Calculated properties

Zr2CTe2 (P-3m1) by r2SCAN+rVV10 -> magnetic moment per atom 0.00 μ_B/atom